Calculated properties

compound & symmetry & system & method & remark & result & measured \\
\hline
Ga$_{2}$O$_{3}$ & R3m & - & rSCAN & - & calculated band gap 2.52 eV & Ga2O3 (C2/m): band gap 4.9 eV (direct) \\
AlBeB & - & (110) surface slab, about 9 Å thick, with magnesium in place of the outermost aluminum & PBE & doubtful & density of states within about 0.2 eV of the Fermi level 0.272 states/eV per atom & - \\
Y$_{4}$AsPSe$_{3}$ & P$\bar{6}$m2 & - & r2SCAN & - & highest zone-centre vibration of the computed cell 253.2 cm⁻¹ & - \\
WP(10$\bar{1}$0) surface & P6$_{3}$mc & film thickness 10.4 Å & PBEsol & - & calculated band gap 0.00 eV & bulk WP (B31, Pnma): band gap 0 eV (a metal, no gap) \\